HSE06 predicts that a Ta-for-Si substitution in zinc blende Si0.5Ge0.5 (F-43m, cubic) (an ordered alloy, charge -1, spin 1, about Td symmetry, nucleus: Ge with 3 Si at 2.39 Å and 1 Ta at 2.52 Å, 2.52 Å from the atom with the most spin, mean of 4 alike) (remark: the isotropic part lacks core polarization) has a ⁷³Ge hyperfine principal value A1 (ordered by increasing magnitude) of 14.4 MHz, a ⁷³Ge principal hyperfine coupling constant of intermediate magnitude of 14.4 MHz and a principal ⁷³Ge HFCC of greatest magnitude of 15.5 MHz.

HSE06 predicts that Zn on Ge's site in rutile GeO2 (P42/mnm) (charge +1, spin 3/2, about C2h symmetry, nucleus: Ge with 6 O at 1.82 to 1.93 Å, 1.93 Å from the atom with the most spin, mean of 2 alike) (remark: the isotropic part lacks core polarization) has a ⁷³Ge hyperfine principal value A1 (ordered by increasing magnitude) of 4.70 MHz, a ⁷³Ge principal hyperfine coupling constant of intermediate magnitude of 4.91 MHz and a principal ⁷³Ge HFCC of greatest magnitude of 5.06 MHz.

HSE06 predicts that the complex formed by a La-for-Zr substitution and a Ge-for-Zr substitution in monoclinic zirconia (P21/c, monoclinic) (charge 0, spin 1/2, about C1 symmetry, nucleus: Ge with 6 O at 1.87 to 2.03 Å, part of the defect, 2.92 Å from the atom with the most spin) (remark: a lower, rearranged state exists; the isotropic part lacks core polarization) has a ⁷³Ge hyperfine principal value A1 (ordered by increasing magnitude) of 4.84 MHz, a ⁷³Ge principal hyperfine coupling constant of intermediate magnitude of 4.99 MHz and a principal ⁷³Ge HFCC of greatest magnitude of 5.44 MHz.

HSE06 gives the complex formed by an O interstitial and a substitutional S atom in diamond-cubic germanium (Fd-3m, cubic) (at the measured lattice, charge +1, spin 1/2, about C1 symmetry, nucleus: Ge with 4 Ge at 2.44 to 2.45 Å, 6.11 Å from the atom with the most spin) (remark: the isotropic part lacks core polarization) a ⁷³Ge hyperfine principal value A1 (ordered by increasing magnitude) of -14.4 MHz, a ⁷³Ge principal hyperfine coupling constant of intermediate magnitude of -14.7 MHz and a principal ⁷³Ge HFCC of greatest magnitude of -17.4 MHz.